When thermal ALD of CoSi on Co/Si-terminated CoSi(100) using CoCl2 and then SiH2Cl2 (doses: 10 Pa for 2 s then 100 Pa for 10 s, with 5 s purges) is calculated with a mean-field microkinetic model on r²SCAN+rVV10//rev-vdW-DF2 (worse than guessing on published processes) (remark: this model missed its lab check; growth from the precursor alone may be false; some by-products' volatility is assumed; the slab's lower magnetic state isn't used; no growth of CoSi; that may be false, as this functional puts deposition too far uphill), the net Co growth per cycle (100 °C) is 0.00 atoms/nm², the net Si growth per cycle (100 °C) is 0.00 atoms/nm², the net Co growth per cycle (200 °C) is 0.052 atoms/nm² and the net Si growth per cycle (200 °C) is 0.10 atoms/nm². When the three-step Co(acac)2/SiHCl3/H2 thermal ALD process for CoSi2 on Si-terminated CoSi2(111) (doses: 10 Pa for 2 s then 100 Pa for 10 s then 100 Pa for 10 s, with 5 s purges, acac: acetylacetonate) is calculated with a mean-field microkinetic model on r²SCAN+rVV10//rev-vdW-DF2 (worse than guessing on published processes) (remark: this model missed its lab check; growth from the precursor alone may be false; the model has no sink for the precursor's carbon, so any that stays limits growth; some by-products' volatility is assumed; the precursor may be bound too weakly, as this method favours another spin; saturation is unsure, as dense layers rebuild the surface; no growth of CoSi2, with solid SiO2 favoured; that may be false, as this functional puts deposition too far uphill; not yet steady), the net Co growth per cycle (200 °C) is 0.017 atoms/nm² and the net Si growth per cycle (200 °C) is 0.017 atoms/nm².